[r2SCAN on r2SCAN+rVV10 geometries] amorphous GeS2, reaction Ge-S + H2 → Ge-H + H-S of one molecule with one Ge-S bond, at one 2.26 Å bond picked as typical, with the attacked Ge bonded to 4 S, and the leaving S to 2 Ge at an angle of 82° to the bond (remark: barely checked against measurements; a learned potential made the glass; probably about 0.2 eV too low, to judge by coupled cluster on molecules): transition-state energy (relative to the free gas and the empty glass) = 2.19 eV, activation barrier (from the molecule's lowest state beside the bond) = 1.88 eV
[r2SCAN+rVV10] silicon oxycarbide (amorphous, 9 at% C, 0 at% H, model formula Si42C10O64), reaction Si-O + CH3OH → Si-OCH3 + H-O of one molecule with one Si-O bond, single typical site: bond length 1.67 Å, Si under attack with 3 O and 1 C neighbors, departing O with 2 Si neighbors and a bond angle of 131° (remark: barely checked against measurements; the glass is a bond-switching model; probably about 0.2 eV too low, to judge by coupled cluster on molecules): transition-state energy (relative to the free gas and the empty glass) = 1.85 eV
[r2SCAN+rVV10] CaMgSi2O6 (amorphous), reaction Mg-O + NH3 → Mg-NH2 + H-O of one molecule with one Mg-O bond, at one 2.1 Å bond picked for a low transition state, with the attacked Mg bonded to 5 O, and the leaving O to 1 Si, 2 Mg and 1 Ca at angles of 94°, 96° and 163° to the bond (remark: barely checked against measurements; a learned potential made the glass; other bonds change too; probably about 0.2 eV too low, to judge by coupled cluster on molecules; the search is unsure in glasses with a metal): transition-state energy (relative to the free gas and the empty glass) = 0.81 eV, activation barrier (from the molecule's lowest state beside the bond) = 1.29 eV
[r2SCAN on r2SCAN+rVV10 geometries] organosilicate glass (SiCOH) with 25% of its bridges as Si-CH2-Si (Si32C16O48H32 model), reaction Si-O + H2S → Si-SH + H-O of one molecule with one Si-O bond, one representative site, d(Si–O) = 1.62 Å, ∠Si–O–Si = 136°, attacked Si bound to 4 O, leaving O to 2 Si (remark: barely checked against measurements; the glass is a bond-switching model; probably about 0.2 eV too low, to judge by coupled cluster on molecules; leaves out any barrier to the bond's final parting): transition-state energy (relative to the free gas and the empty glass) = 2.59 eV, activation barrier (from the molecule's lowest state beside the bond) = 1.90 eV